Calculated properties

At the LAK on r2SCAN geometries level, an In atom (bonded to 6 O at 2.06 to 2.35 Å) in amorphous InGaO_x (In/Ga = 3/1) (pristine structure from quench run 7) (remark: such values missed their lab check, which had only other elements; a learned potential made the glass) shows a C_Q(¹¹⁵In) of 134 MHz.

At the rev-vdW-DF2 level, the band of the O-H stretch of OH bonded to Hf (one mode per cell) at the reacting site before the step OH* + MeSO3H → O3SMe* + H2O on hydroxylated monoclinic HfO₂(-111) slab carrying 2.3 bridging and 2.3 terminal OH groups per square nanometer (simulation cell of 1.3 nm²) shows a bond length averaged over the stretching bonds of 0.972 Å.

According to HSE06-D3(BJ)//r2SCAN+rVV10 with a ωB97M-V cluster correction, the etch step (*Ge)(*GeH)GeF2 + HF(g) + H2O(g) → (*GeH)GeF3 + *GeH + H2O(g) (HF breaking the Ge-Ge back bond, with H2O as the proton's relay; once the site has reacted with 1 HF) on hydrogen-terminated germanium (110) with one Ge-H bond per top-layer atom (in-plane cell area of 1.36 nm²) (remark: r2SCAN+rVV10 missed its lab check on barriers; a higher saddle may lie on the way; other bonds change too) has an E_act (adsorbed reactants → TS) of 4.24 eV, a transition-state energy relative to the separated reactants of 3.40 eV and a reverse barrier height measured from the adsorbed product state of 2.96 eV.

According to hybrid DFT (HSE06), the N_Se–Ta_W center in 2H-WSe₂ (space group P6₃/mmc, No. 194) (2H polytype, at the measured lattice, charge 0, Cs symmetry, local vibrational mode: the 3rd highest of 4) has a harmonic vibrational frequency of 550 1/cm.